First-principles data

MgAgSb (F-43m), r2SCAN structure by r²SCAN + Boltzmann transport with a constant mean free path (remark: this method missed its lab check; without dispersion, so weakly bound layers or chains may lie too far apart; the mean Hall coefficient's sign depends on the scattering that is assumed; the bands' parts of the mean Hall coefficient nearly cancel, so unequal scattering could change even its sign) → ordinary weak-field Hall coefficient at 295 K (negative if electron-like) 1.24 ×10⁻¹⁰ m³/C
LaRh<sub>3</sub>Ga<sub>2</sub> (P6/mmm, no. 191), r2SCAN structure by HSE06 + Boltzmann transport with a constant relaxation time (remark: the same calculation in r2SCAN missed its lab check on Hall coefficients for a constant mean free path; may not be converged; so anisotropic that a polycrystal's value can lie far from the mean) → ordinary weak-field Hall coefficient at 295 K (negative if electron-like) (field along a) -0.250 ×10⁻¹⁰ m³/C, ordinary weak-field Hall coefficient at 295 K (negative if electron-like) (field along c) 11.1 ×10⁻¹⁰ m³/C, ordinary weak-field Hall coefficient at 295 K (negative if electron-like) (averaged over directions) 3.53 ×10⁻¹⁰ m³/C
tetragonal molybdenum disilicide, r2SCAN structure by r²SCAN with spin–orbit coupling + Boltzmann transport with a constant mean free path (remark: the same calculation in r2SCAN missed its lab check) → ordinary weak-field Hall coefficient at 295 K (negative if electron-like) (field along a) -15.4 ×10⁻¹⁰ m³/C, ordinary weak-field Hall coefficient at 295 K (negative if electron-like) (field along c) 46.7 ×10⁻¹⁰ m³/C, ordinary weak-field Hall coefficient at 295 K (negative if electron-like) (averaged over directions) 5.34 ×10⁻¹⁰ m³/C
LuRu (Pm-3m), r2SCAN structure by HSE06 + Boltzmann transport with a constant mean free path (remark: the same calculation in r2SCAN missed its lab check) → ordinary weak-field Hall coefficient at 295 K (negative if electron-like) 0.758 ×10⁻¹⁰ m³/C
delta-YH2 (Fm-3m) by r²SCAN + Boltzmann transport with electron-phonon scattering (remark: this method missed its lab check on Hall coefficients for a constant mean free path) → ordinary weak-field Hall coefficient at 295 K (negative if electron-like) 0.132 ×10⁻¹⁰ m³/C, phonon-limited Hall mobility at 295 K 0.83 cm²/(V s)
LaRh<sub>3</sub>B<sub>2</sub> (P6/mmm, no. 191), r2SCAN structure by HSE06 + Boltzmann transport with a constant relaxation time (remark: the same calculation in r2SCAN missed its lab check on Hall coefficients for a constant mean free path; so anisotropic that a polycrystal's value can lie far from the mean) → ordinary weak-field Hall coefficient at 295 K (negative if electron-like) (field along a) 2.86 ×10⁻¹⁰ m³/C, ordinary weak-field Hall coefficient at 295 K (negative if electron-like) (field along c) 11.4 ×10⁻¹⁰ m³/C, ordinary weak-field Hall coefficient at 295 K (negative if electron-like) (averaged over directions) 5.71 ×10⁻¹⁰ m³/C
Fe<sub>3</sub>Al<sub>2</sub>Si<sub>4</sub> (Cmcm, no. 63), r2SCAN structure, axes a < c < b by r²SCAN + Boltzmann transport with a constant relaxation time (remark: this method missed its lab check on Hall coefficients for a constant mean free path; so anisotropic that a polycrystal's value can lie far from the mean; numerically unsure, as it hardly conducts in one direction) → ordinary weak-field Hall coefficient at 295 K (negative if electron-like) (field along a) 48.2 ×10⁻¹⁰ m³/C, ordinary weak-field Hall coefficient at 295 K (negative if electron-like) (field along b) 5.34 ×10⁻¹⁰ m³/C, ordinary weak-field Hall coefficient at 295 K (negative if electron-like) (field along c) 5.65 ×10⁻¹⁰ m³/C, ordinary weak-field Hall coefficient at 295 K (negative if electron-like) (averaged over directions) 19.7 ×10⁻¹⁰ m³/C
Ni<sub>13</sub>Ga<sub>9</sub> (C2/m, no. 12), r2SCAN structure, axes b < c < a by HSE06 + Boltzmann transport with a constant mean free path (remark: the same calculation in r2SCAN missed its lab check) → ordinary weak-field Hall coefficient at 295 K (negative if electron-like) (averaged over directions) -0.240 ×10⁻¹⁰ m³/C
LaAuSn (P6<sub>3</sub>mc, no. 186), r2SCAN structure by HSE06 + Boltzmann transport with a constant relaxation time (remark: the same calculation in r2SCAN missed its lab check on Hall coefficients for a constant mean free path; its Fermi surface is small, so slight doping could change this greatly) → ordinary weak-field Hall coefficient at 295 K (negative if electron-like) (field along a) 408 ×10⁻¹⁰ m³/C, ordinary weak-field Hall coefficient at 295 K (negative if electron-like) (field along c) 546 ×10⁻¹⁰ m³/C, ordinary weak-field Hall coefficient at 295 K (negative if electron-like) (averaged over directions) 454 ×10⁻¹⁰ m³/C
δ-tantalum nitride, r2SCAN structure by PBEsol + Boltzmann transport with a constant mean free path (remark: the same calculation in r2SCAN missed its lab check; the lattice has imaginary phonons at 295 K in one or more functionals) → ordinary weak-field Hall coefficient at 295 K (negative if electron-like) -0.460 ×10⁻¹⁰ m³/C
NaPd<sub>3</sub>Si<sub>2</sub> (Imm2, no. 44), r2SCAN structure, axes c < a < b by r²SCAN + Boltzmann transport with a constant relaxation time (remark: this method missed its lab check on Hall coefficients for a constant mean free path) → ordinary weak-field Hall coefficient at 295 K (negative if electron-like) (field along a) 0.015 ×10⁻¹⁰ m³/C, ordinary weak-field Hall coefficient at 295 K (negative if electron-like) (field along b) -11.8 ×10⁻¹⁰ m³/C, ordinary weak-field Hall coefficient at 295 K (negative if electron-like) (field along c) -8.44 ×10⁻¹⁰ m³/C, ordinary weak-field Hall coefficient at 295 K (negative if electron-like) (averaged over directions) -6.73 ×10⁻¹⁰ m³/C
Sb (Pm-3m), r2SCAN structure by HSE06 + Boltzmann transport with a constant mean free path (remark: the same calculation in r2SCAN missed its lab check; without dispersion, so weakly bound layers or chains may lie too far apart; the lattice has imaginary phonons at 295 K in one or more functionals) → ordinary weak-field Hall coefficient at 295 K (negative if electron-like) 0.161 ×10⁻¹⁰ m³/C
NaTl-type LiCd, r2SCAN structure by LAK + Boltzmann transport with a constant relaxation time (remark: the same calculation in r2SCAN missed its lab check on Hall coefficients for a constant mean free path) → ordinary weak-field Hall coefficient at 295 K (negative if electron-like) 0.977 ×10⁻¹⁰ m³/C
IrGa<sub>2</sub> (Cmcm, no. 63), r2SCAN structure, axes a < c < b by r²SCAN + Boltzmann transport with a constant mean free path (remark: this method missed its lab check; the mean Hall coefficient's sign depends on the scattering that is assumed; so anisotropic that a polycrystal's value can lie far from the mean) → ordinary weak-field Hall coefficient at 295 K (negative if electron-like) (field along a) -4.60 ×10⁻¹⁰ m³/C, ordinary weak-field Hall coefficient at 295 K (negative if electron-like) (field along b) 2.88 ×10⁻¹⁰ m³/C, ordinary weak-field Hall coefficient at 295 K (negative if electron-like) (field along c) 2.67 ×10⁻¹⁰ m³/C, ordinary weak-field Hall coefficient at 295 K (negative if electron-like) (averaged over directions) 0.319 ×10⁻¹⁰ m³/C
L10 PdZn (P4/mmm, no. 123) by PBEsol + Boltzmann transport with electron-phonon scattering (remark: the same calculation in r2SCAN missed its lab check on Hall coefficients for a constant mean free path; so anisotropic that a polycrystal's value can lie far from the mean) → ordinary weak-field Hall coefficient at 295 K (negative if electron-like) (field along a) 0.099 ×10⁻¹⁰ m³/C, ordinary weak-field Hall coefficient at 295 K (negative if electron-like) (field along c) 1.40 ×10⁻¹⁰ m³/C, ordinary weak-field Hall coefficient at 295 K (negative if electron-like) (averaged over directions) 0.533 ×10⁻¹⁰ m³/C, phonon-limited Hall mobility at 295 K (from the means over directions) 15 cm²/(V s)
Chevrel-phase SnMo<sub>6</sub>S<sub>8</sub>, r2SCAN structure by LAK + Boltzmann transport with a constant mean free path (remark: the same calculation in r2SCAN missed its lab check; the mean Hall coefficient's sign depends on the scattering that is assumed) → ordinary weak-field Hall coefficient at 295 K (negative if electron-like) (field along a) 2.29 ×10⁻¹⁰ m³/C, ordinary weak-field Hall coefficient at 295 K (negative if electron-like) (field along c) 3.38 ×10⁻¹⁰ m³/C, ordinary weak-field Hall coefficient at 295 K (negative if electron-like) (averaged over directions) 2.65 ×10⁻¹⁰ m³/C
B20 RhSn, r2SCAN structure by r²SCAN with spin–orbit coupling + Boltzmann transport with a constant relaxation time (remark: the same calculation in r2SCAN missed its lab check on Hall coefficients for a constant mean free path; the mean Hall coefficient's sign depends on the scattering that is assumed) → ordinary weak-field Hall coefficient at 295 K (negative if electron-like) 11.5 ×10⁻¹⁰ m³/C
half-Heusler MgNiSb (F-43m, no. 216), r2SCAN structure by HSE06 + Boltzmann transport with a constant relaxation time (remark: the same calculation in r2SCAN missed its lab check on Hall coefficients for a constant mean free path) → ordinary weak-field Hall coefficient at 295 K (negative if electron-like) 1.65 ×10⁻¹⁰ m³/C
Ni<sub>3</sub>In<sub>2</sub>S<sub>2</sub> shandite, r2SCAN structure by HSE06 + Boltzmann transport with a constant mean free path (remark: the same calculation in r2SCAN missed its lab check; so anisotropic that a polycrystal's value can lie far from the mean) → ordinary weak-field Hall coefficient at 295 K (negative if electron-like) (field along a) -2.74 ×10⁻¹⁰ m³/C, ordinary weak-field Hall coefficient at 295 K (negative if electron-like) (field along c) 3.70 ×10⁻¹⁰ m³/C, ordinary weak-field Hall coefficient at 295 K (negative if electron-like) (averaged over directions) -0.594 ×10⁻¹⁰ m³/C
Ca2Pd3Sb4 (I4/mmm), r2SCAN structure by PBEsol + Boltzmann transport with a constant relaxation time (remark: the same calculation in r2SCAN missed its lab check on Hall coefficients for a constant mean free path; a component's sign depends on the scattering that is assumed; may not be converged; so anisotropic that a polycrystal's value can lie far from the mean) → ordinary weak-field Hall coefficient at 295 K (negative if electron-like) (field along a) 2.55 ×10⁻¹⁰ m³/C, ordinary weak-field Hall coefficient at 295 K (negative if electron-like) (field along c) -2.54 ×10⁻¹⁰ m³/C, ordinary weak-field Hall coefficient at 295 K (negative if electron-like) (averaged over directions) 0.852 ×10⁻¹⁰ m³/C
Sr<sub>3</sub>In<sub>11</sub> (Immm, no. 71), r2SCAN structure, axes a < b < c by PBEsol + Boltzmann transport with a constant relaxation time (remark: the same calculation in r2SCAN missed its lab check on Hall coefficients for a constant mean free path; a component's sign depends on the scattering that is assumed) → ordinary weak-field Hall coefficient at 295 K (negative if electron-like) (field along a) 5.68 ×10⁻¹⁰ m³/C, ordinary weak-field Hall coefficient at 295 K (negative if electron-like) (field along b) 7.00 ×10⁻¹⁰ m³/C, ordinary weak-field Hall coefficient at 295 K (negative if electron-like) (field along c) 3.89 ×10⁻¹⁰ m³/C, ordinary weak-field Hall coefficient at 295 K (negative if electron-like) (averaged over directions) 5.52 ×10⁻¹⁰ m³/C
RbTe<sub>2</sub>O<sub>6</sub> (Fd-3m, no. 227), r2SCAN structure by LAK + Boltzmann transport with a constant relaxation time (remark: the same calculation in r2SCAN missed its lab check on Hall coefficients for a constant mean free path; its Fermi surface is small, so slight doping could change this greatly; the mean Hall coefficient's sign depends on the scattering that is assumed) → ordinary weak-field Hall coefficient at 295 K (negative if electron-like) -14.6 ×10⁻¹⁰ m³/C
InTaS2 (P63/mmc), r2SCAN structure by LAK + Boltzmann transport with a constant relaxation time (remark: the same calculation in r2SCAN missed its lab check on Hall coefficients for a constant mean free path; without dispersion, so weakly bound layers or chains may lie too far apart; so anisotropic that a polycrystal's value can lie far from the mean) → ordinary weak-field Hall coefficient at 295 K (negative if electron-like) (field along a) 0.731 ×10⁻¹⁰ m³/C, ordinary weak-field Hall coefficient at 295 K (negative if electron-like) (field along c) -1.83 ×10⁻¹⁰ m³/C, ordinary weak-field Hall coefficient at 295 K (negative if electron-like) (averaged over directions) -0.122 ×10⁻¹⁰ m³/C
CaPdIn (Pnma), r2SCAN structure, axes b < a < c by LAK + Boltzmann transport with a constant mean free path (remark: the same calculation in r2SCAN missed its lab check; a component's sign depends on the scattering that is assumed; so anisotropic that a polycrystal's value can lie far from the mean) → ordinary weak-field Hall coefficient at 295 K (negative if electron-like) (field along a) 3.41 ×10⁻¹⁰ m³/C, ordinary weak-field Hall coefficient at 295 K (negative if electron-like) (field along b) 0.133 ×10⁻¹⁰ m³/C, ordinary weak-field Hall coefficient at 295 K (negative if electron-like) (field along c) 2.54 ×10⁻¹⁰ m³/C, ordinary weak-field Hall coefficient at 295 K (negative if electron-like) (averaged over directions) 2.03 ×10⁻¹⁰ m³/C